{"formula": "Ru2RhCo", "sg": "Pmm2", "case": "+2% biaxial strain in the (001) plane", "xc": "DFT-PBEsol", "remark": "doubtful", "strain energy per atom [meV per atom]": 18.04}
{"formula": "Cd2AlIn3O8", "sg": "R-3m", "case": "+1.2% biaxial strain in the (0001) plane", "xc": "PET-MAD-S 1.6 (machine-learned potential)", "strain energy per atom [meV per atom]": 3.164, "average in-plane normal stress (+ tensile, − compressive) [GPa]": 3.225}
{"formula": "VTa3O10", "sg": "Pm", "case": "+2% uniaxial strain along [100], other dimensions held", "xc": "DFT-PBE", "strain energy per atom [meV per atom]": 3.359, "uniaxial stress (+ tensile, − compressive) [GPa]": 4.001}
{"formula": "NaFeN", "sg": "P63mc", "case": "+1% biaxial strain in the (10-10) plane, other dimensions held", "xc": "PET-OMat-S+D3(BJ) (machine-learned potential)", "strain energy per atom [meV per atom]": 1.787, "average in-plane normal stress (+ tensile, − compressive) [GPa]": 2.005}